Calculated properties

one H atom captured in an O vacancy in a-InGaZnO_x (In:Ga:Zn = 1:2:1) (q = +1, d(H–Ga) = 1.55 Å, d_min(H···O) = 2.72 Å) was studied in r2SCAN (remark: a learned potential made the glass; this method's wavenumbers just missed their lab check), where its highest H vibrational frequency in the harmonic approximation equals 1969 cm^-1 and its q_Bader(H) equals -0.38 e.
Within r2SCAN, one H atom captured in an O vacancy in a-InGaZnO_x (In:Ga:Zn = 3:1:2) (charge +1, H coordinated by Ga at 1.60 Å and In at 2.18 Å, nearest-neighbour O of H at 2.56 Å) (remark: a learned potential made the glass; this method's wavenumbers just missed their lab check) is found to have a highest H vibrational frequency in the harmonic approximation of 1770 cm^-1 and a q_Bader(H) of -0.44 e.
Within r2SCAN, H_i in a-In-Zn-O (In:Zn = 1:3) (q = -1, d(H–Zn) = 1.63, 1.80, 1.83 Å, shortest d(H–O) = 2.44 Å) (remark: a learned potential made the glass; this method's wavenumbers just missed their lab check) is found to have a highest H vibrational frequency in the harmonic approximation of 1485 cm^-1 and a q_Bader(H) of -0.43 e.
a single H trapped at an O vacancy in amorphous In–Si–O with an In:Si cation ratio of 5:1 (q = +1, d(H–In) = 1.77 Å, d_min(H···O) = 2.61 Å) was studied in r2SCAN (remark: a learned potential made the glass; this method's wavenumbers just missed their lab check), where its highest H vibrational frequency in the harmonic approximation equals 1656 cm^-1 and its q_Bader(H) equals -0.43 e.
Within r2SCAN, an O vacancy holding one H in amorphous In-Ga oxide (In:Ga = 2:1) (charge -1, with H bonded to In at 1.83 Å, In at 2.37 Å, and 2.59 Å from the nearest O) (remark: a learned potential made the glass; this method's wavenumbers just missed their lab check) is found to have a highest H vibrational frequency in the harmonic approximation of 1329 cm^-1 and a q_Bader(H) of -0.44 e.
Within r2SCAN, an O vacancy holding one H in amorphous In-Ga-Zn oxide (In:Ga:Zn = 2:3:1) (charge -1, with H bonded to Ga at 1.71 Å, In at 2.01 Å, and 2.48 Å from the nearest O) (remark: a learned potential made the glass; this method's wavenumbers just missed their lab check) is found to have a highest H vibrational frequency in the harmonic approximation of 1397 cm^-1 and a q_Bader(H) of -0.50 e.
Within r2SCAN, interstitial H in a non-crystalline In-Ga-Zn mixed oxide (In:Ga:Zn = 10:1:1 by moles of metal) (charge -1, H coordinated by 2 In (1.87 Å, 2.20 Å), nearest-neighbour O of H at 2.52 Å) (remark: a learned potential made the glass; this method's wavenumbers just missed their lab check) is found to have a highest H vibrational frequency in the harmonic approximation of 1312 cm^-1 and a q_Bader(H) of -0.47 e.
H_i in a-In-Zn-O (In:Zn = 1:5) (q = -1, d(H–In) = 1.78 Å, d_min(H···O) = 2.60 Å) was studied in r2SCAN (remark: a learned potential made the glass; this method's wavenumbers just missed their lab check), where its highest H vibrational frequency in the harmonic approximation equals 1559 cm^-1 and its q_Bader(H) equals -0.42 e.
a single H trapped at an O vacancy in amorphous Ga–Zn–O with an Ga:Zn cation ratio of 1:1 (charge -1, H coordinated by Ga at 1.63 Å and Zn at 1.88 Å, nearest-neighbour O of H at 2.82 Å) was studied in r2SCAN (remark: a learned potential made the glass; this method's wavenumbers just missed their lab check), where its highest H vibrational frequency in the harmonic approximation equals 1605 cm^-1 and its q_Bader(H) equals -0.45 e.
one H atom captured in an O vacancy in a-InGaZnO_x (In:Ga:Zn = 5:1:6) (charge +1, H coordinated by 2 Zn (1.64 Å, 1.74 Å), nearest-neighbour O of H at 2.65 Å) was studied in r2SCAN (remark: a learned potential made the glass; this method's wavenumbers just missed their lab check), where its highest H vibrational frequency in the harmonic approximation equals 1687 cm^-1 and its q_Bader(H) equals -0.47 e.
a-Ga2O3 with interstitial H (q = -1, d(H–Ga) = 1.52 Å, d_min(H···O) = 2.39 Å) was studied in r2SCAN (remark: a learned potential made the glass; this method's wavenumbers just missed their lab check), where its highest H vibrational frequency in the harmonic approximation equals 2091 cm^-1 and its q_Bader(H) equals -0.34 e.
H_O (one H on an O site) in amorphous InGaZnO4 (charge -1, H coordinated by 2 Zn (1.64 Å, 1.77 Å), nearest-neighbour O of H at 2.57 Å) was studied in r2SCAN (remark: a learned potential made the glass; this method's wavenumbers just missed their lab check), where its highest H vibrational frequency in the harmonic approximation equals 1595 cm^-1 and its q_Bader(H) equals -0.45 e.
H_i in a-In-Ga-O (In:Ga = 1:2) (charge -1, H coordinated by 2 In (1.85 Å, 1.97 Å), nearest-neighbour O of H at 2.45 Å) was studied in r2SCAN (remark: a learned potential made the glass; this method's wavenumbers just missed their lab check), where its highest H vibrational frequency in the harmonic approximation equals 1400 cm^-1 and its q_Bader(H) equals -0.44 e.
interstitial H in a non-crystalline In-Ga-Zn mixed oxide (In:Ga:Zn = 2:1:3 by moles of metal) (charge -1, H coordinated by Ga at 1.61 Å and In at 2.07 Å, nearest-neighbour O of H at 2.63 Å) was studied in r2SCAN (remark: a learned potential made the glass; this method's wavenumbers just missed their lab check), where its highest H vibrational frequency in the harmonic approximation equals 1702 cm^-1 and its q_Bader(H) equals -0.42 e.
interstitial H in amorphous In-Ga-Zn oxide (In:Ga:Zn = 1:3:6) (charge -1, with H bonded to Zn at 1.68 Å, Zn at 1.68 Å, and 2.28 Å from the nearest O) was studied in r2SCAN (remark: a learned potential made the glass; this method's wavenumbers just missed their lab check), where its highest H vibrational frequency in the harmonic approximation equals 1434 cm^-1 and its q_Bader(H) equals -0.41 e.
Within r2SCAN, interstitial H in amorphous In-Zn oxide (In:Zn = 1:1) (charge -1, with H bonded to Zn at 1.65 Å, In at 1.93 Å, Zn at 2.18 Å, and 2.57 Å from the nearest O) (remark: a learned potential made the glass; this method's wavenumbers just missed their lab check) is found to have a highest H vibrational frequency in the harmonic approximation of 1565 cm^-1 and a q_Bader(H) of -0.44 e.